Calculated properties

Calculations on SiH2Cl2 adsorbed on hydroxylated α-Al2O3(0001), with 15.3 bridging OH per nm² (coverage 0.73 per nm², intact) with ωB97M-V//r²SCAN+rVV10 (remark: not checked against measurements; a bond of the surface opens) yield an electronic adsorption energy ΔE_ads, exothermic negative of -0.55 eV. Calculations on thermal ALD of Mo on Mo(110) from Mo(N(CH3)2)4, then O2, then NH3 (doses: 10 Pa for 2 s then 100 Pa for 10 s then 100 Pa for 10 s, with 5 s purges) with a mean-field microkinetic model on optB88-vdW//rev-vdW-DF2 (worse than guessing on published processes) (remark: this model missed its lab check; the model has no sink for the precursor's carbon, so any that stays limits growth; saturation is unsure, as dense layers rebuild the surface; no growth of Mo, with solid MoO2 favoured; that may be false, as this functional puts deposition too far uphill) yield a net number of Mo atoms deposited per unit area per cycle at 100 °C of 0.00 atoms/nm², a net number of Mo atoms deposited per unit area per cycle at 200 °C of 0.00 atoms/nm², a net number of Mo atoms deposited per unit area per cycle at 300 °C of 0.00 atoms/nm² and a net number of Mo atoms deposited per unit area per cycle at 400 °C of 0.00 atoms/nm².